Calculated properties

Formula  Case  Theory  Remark  Result
reaction of [Ce(H2O)8]³⁺ with H3SiO4⁻ in water to give [Ce(H3SiO4)(H2O)7]²⁺ and H2O  ligand, in any protonation state: silicate  ωB97M-V/SMD//B3LYP-D4 with no outer waters  this method missed its lab check; the method's mean absolute error on like measurements is 8.1 log units  log10 of the stability constant at 25 °C 11.4; standard Gibbs free energy change for the reaction at 25 °C -65.1 kJ/mol
the aqueous equilibrium [SnF2(H2O)4]²⁺ + F⁻ ⇌ [SnF3(H2O)3]⁺ + H2O  -  ωB97M-V/C-PCM//B3LYP-D4 with no outer waters  the same calculation in ωB97M-V/SMD missed its lab check  log10 of the stability constant at 25 °C 33.3
complexation equilibrium [Co(H2O)6]²⁺ + Cl⁻ ⇌ [CoCl(H2O)5]⁺ + H2O in water  -  r2SCAN-D4/SMD//B3LYP-D4 with 12 explicit outer waters  the same calculation in ωB97M-V/SMD missed its lab check; the method's mean absolute error on like measurements is 1.9 log units  log10 of the stability constant at 25 °C 1.3
reaction [Mg(H2O)6]²⁺ + C3H2O4²⁻ ⇌ [Mg(C3H2O4)(H2O)4] + 2 H2O in aqueous solution  ligand, in any protonation state: malonate  PBE0-D3(BJ)/SMD//B3LYP-D4 with no outer waters  the same calculation in ωB97M-V/SMD missed its lab check; the method's mean absolute error on like measurements is 8.8 log units  log10 of the stability constant at 25 °C 11.6